First-principles data

r²SCAN, harmonic gives cubic In2Ti2O7 (space group No. 227) a minimum optical phonon frequency at q = 0 (r2SCAN, imaginary given as negative) of -101 cm⁻¹, a highest Γ-point phonon frequency without LO-TO splitting (r2SCAN) of 809 cm⁻¹, an ω_min at cell-doubling q-points (r2SCAN, negative if imaginary) of -152 cm⁻¹, a largest-magnitude imaginary frequency in the r2SCAN phonon spectrum (shown as negative, 0 if none) of -152 cm⁻¹ and a maximum phonon wavenumber at the r2SCAN level of 837 cm⁻¹. DFT-r2SCAN gives the (130) surface of Zr4GaN2 (space group Cmcm) a non-dissociative H2O adsorption energy with the r2SCAN functional of -0.89 eV. r²SCAN+rVV10 gives rhombohedral P4O9(10-11) (space group No. 167) a surface energy of 0.26 J/m2. DFT-HSE06 predicts that monoclinic ErTa3O9 (space group No. 11) (remark: 4f levels left out) has a calculated electronic band gap of 4.97 eV. r²SCAN+rVV10 predicts that tetragonal CdBe4Te5 (space group No. 119) has a static dielectric constant for point-charge screening of 9.0. DFT-PBEsol gives beta-Mo2N a density of 9.68 g cm⁻³, a formation energy with respect to competing phases of 16 meV atom⁻¹ and a total DOS at the Fermi energy of 0.75 per eV per atom. As measured, it has a density of 9.3 g/cm³ (β, tetragonal). r²SCAN+D4 gives BiSbTe3 (space group R3m) a volume per atom of 34.3 Å³/atom. r²SCAN+rVV10 gives Ti2InN MAX phase a bulk elastic modulus of 157 GPa. DFT-r2SCAN gives orthorhombic Mg2Cu(115) (space group No. 70) a surface energy of 1.09 J/m2. DFT-r2SCAN gives a dilute Ag impurity in orthorhombic Zr7In3N2 (space group No. 65) a silver heat of solution of -0.16 eV, a solution energy of Ag referenced to its chemical potential at saturation of -0.12 eV and an Ag impurity relaxation volume Ω_rel of -2.8 Å³. DFT-HSE06 predicts that triclinic CuGe12Si16P3 (space group No. 1) (carriers: electrons) has a smallest principal electron effective mass (HSE06) of 0.17 m_0, a maximum eigenvalue of the electron effective mass tensor at the HSE06 level of 1.29 m_0, an assured m*_DOS,e (HSE06) of 0.69 m_0, a HSE06 Fermi surface complexity factor for electrons of 3.3, an assured Nv*K* for electrons (HSE06) of 2.9 and a smallest HSE06-calculated vertical energy difference between the electron band and the next band near the CB edge of 0.20 eV. r²SCAN+rVV10 predicts that Ag2TeBr6 (space group R-3) has a G of 8 GPa and a Young's modulus E of 21 GPa. r²SCAN+rVV10 predicts that KLuGe2O6 (space group C2/c) has a bulk elastic modulus of 93 GPa. DFT-PBEsol predicts that TaAlB4 (space group P6/mmm) has a G of 182 GPa and a Young's modulus E of 433 GPa. DFT-r2SCAN predicts that Sr2SiS4 (space group P21/m) has a density of 3.19 g cm⁻³, a formation energy with respect to competing phases of -60 meV atom⁻¹ and a cohesive energy (E_coh) of 4.68 eV per atom. Experiment gives it a density of 3.18 g/cm³ (monoclinic, direct density measurement). DFT-r2SCAN predicts that orthorhombic MoRhP (space group No. 62) has a density of 9.39 g cm⁻³, a formation energy with respect to competing phases of 16 meV atom⁻¹, a cohesive energy (E_coh) of 5.46 eV per atom and a total DOS at the Fermi energy of 0.34 per eV per atom.